Calculated properties

HfZrTi2O8 (Pmm2), P substituting for O (site 4 of 8), 1 in 16 / DFT (PBE) (remark: doubtful) / substitution energy: 7.6 eV
FeSi-type ruthenium monosilicide, phosphorus-for-silicon substitution (PSi), sublattice concentration 1/16 / WC (remark: doubtful: it includes the strain energy of another functional's geometry) / substitution energy: 0.5 eV
orthorhombic As3Cu8Sb (Amm2), tin-for-arsenic substitution (SnAs) (site 1 of 2), sublattice concentration 1/6 / DFT (r2SCAN) (remark: doubtful: it includes the strain energy of another functional's geometry) / substitution energy: 0.2 eV
monoclinic Ge3SSe3Sn (Pm), arsenic-for-selenium substitution (AsSe) (next to 2 Ge and 1 Sn), sublattice concentration 1/12 / MACE-MPA-0 (machine-learned potential) (remark: doubtful: it includes the strain energy of another functional's geometry) / substitution energy: 1.0 eV
tetragonal Al2AsSb (P-4m2), sulfur-for-arsenic substitution (SAs), sublattice concentration 1/8 / vdW-DF-cx (remark: doubtful: it includes the strain energy of another functional's geometry) / substitution energy: 0.1 eV
hexagonal CrN3Sr3 (P63/m), cobalt-for-chromium substitution (CoCr), sublattice concentration 1/4 / DFT (PBE) / substitution energy: 2.1 eV
tetragonal GeTeZr (P4/nmm), selenium-for-tellurium substitution (SeTe), sublattice concentration 1/8 / PET-OMat-S+D3(BJ) (machine-learned potential) / substitution energy: -0.6 eV
NbSiC2 (R3m), Bi substituting for Si, 1 in 7 / DFT (PBEsol) / substitution energy: 3.2 eV
C15 HfZn2 (Fd-3m), Mn substituting for Hf, 1 in 8 / revPBE (remark: doubtful: it includes the strain energy of another functional's geometry) / substitution energy: 1.1 eV
beta-cesium chloride, tellurium-for-chlorine substitution (TeCl), sublattice concentration 1/16 / SevenNet-0+D3(BJ) (machine-learned potential) / substitution energy: 3.3 eV
orthorhombic HfSi8Ti3 (C222), magnesium-for-titanium substitution (MgTi) (site 2 of 2), sublattice concentration 1/6 / DFT (PBE) (remark: doubtful: it includes the strain energy of another functional's geometry) / substitution energy: 2.6 eV
tetragonal Co2HfSi2 (I4/mmm), germanium-for-silicon substitution (GeSi), sublattice concentration 1/10 / PW91 (remark: doubtful: it includes the strain energy of another functional's geometry) / substitution energy: 1.0 eV
tetragonal aluminium tantalate (I41md), zinc-for-aluminum substitution (ZnAl), sublattice concentration 1/6 / revPBE (remark: doubtful: it includes the strain energy of another functional's geometry) / substitution energy: 5.1 eV
RuAl (P4/mmm), Ga substituting for Al, under -2.4% of biaxial strain in the (001) plane, 1 in 16 / PET-MAD-S 1.6 (machine-learned potential) / substitution energy: 0.8 eV
Pb4Sn3S2Se5 (C2), Bi substituting for Sn (next to 6 Se), 1 in 6 / SevenNet-l3i5 (machine-learned potential) / substitution energy: 0.4 eV
rhombohedral Ga3InSb4 (R3m), tellurium-for-antimony substitution (TeSb) (site 2 of 4), sublattice concentration 1/16 / DFT (PBE) (remark: doubtful) / substitution energy: -0.1 eV
tetragonal Ca4In2N (I41/amd), carbon-for-nitrogen substitution (CN), sublattice concentration 1/4 / DFT (PBEsol) / substitution energy: 3.6 eV
GaAlP2 (R3m), Ge substituting for Al, 1 in 7 / DFT (PBEsol) / substitution energy: 1.0 eV
Sc2O3 (R-3c), As substituting for O, 1 in 24 / DFT (PBE) / substitution energy: 8.5 eV
tetragonal MgMnTe2 (P-4m2), gallium-for-magnesium substitution (GaMg), sublattice concentration 1/8 / MACE-MPA-0 (machine-learned potential) / substitution energy: 1.3 eV
tetragonal Al5As2P3 (I-4m2), zinc-for-aluminum substitution (ZnAl) (next to 4 As), sublattice concentration 1/25 / BLYP+D3 (remark: doubtful: it includes the strain energy of another functional's geometry) / substitution energy: 1.6 eV
NbMoSe4 (P-6m2), Sb substituting for Se (next to 3 Nb), 1 in 16 / PET-OMat-S (machine-learned potential) (remark: doubtful: it includes the strain energy of another functional's geometry) / substitution energy: 1.9 eV
monoclinic Ge2STe (Cm), carbon-for-germanium substitution (CGe) (site 4 of 4), sublattice concentration 1/16 / DFT (r2SCAN) (remark: doubtful: it includes the strain energy of another functional's geometry) / substitution energy: 3.7 eV
Ag2BiO3 (Pc), Hg substituting for Ag (site 1 of 4), 1 in 8 / r²SCAN+D3(BJ) / substitution energy: 0.1 eV
BeCo (Pm-3m), Ga substituting for Be, 1 in 16 / SevenNet-l3i5 (machine-learned potential) / substitution energy: 0.6 eV
Cu3Au-type HfRh3, titanium-for-hafnium substitution (TiHf), sublattice concentration 1/8 / MACE-MPA-0 (machine-learned potential) / substitution energy: 0.6 eV
monoclinic Pt3Si4Ti (Pm), germanium-for-silicon substitution (GeSi) (site 1 of 4), sublattice concentration 1/16 / DFT (PBE) / substitution energy: 0.3 eV
MgCu2 (Fd-3m), Zn substituting for Cu, 1 in 16 / DFT (PBE) / substitution energy: -0.2 eV
hexagonal MoN2Nb (P-6m2), tungsten-for-molybdenum substitution (WMo), sublattice concentration 1/9 / DFT (PBEsol) / substitution energy: 0.2 eV
cubic Cs2H6Pt (Fm-3m), iron-for-platinum substitution (FePt), sublattice concentration 1/4 / DFT (PBE) (remark: doubtful: it includes the strain energy of another functional's geometry) / substitution energy: 3.4 eV
monoclinic As5GaIn4 (Cm), tin-for-indium substitution (SnIn) (site 4 of 4), sublattice concentration 1/12 / PET-OMAD-S (machine-learned potential) / substitution energy: 0.4 eV
wurtzite gallium(III) phosphide (P63mc), silicon-for-gallium substitution (SiGa), (0001)-oriented, in-plane biaxial strain of -0.75%, 1 of 18 sites doped / DFT (PBEsol) / substitution energy: 1.3 eV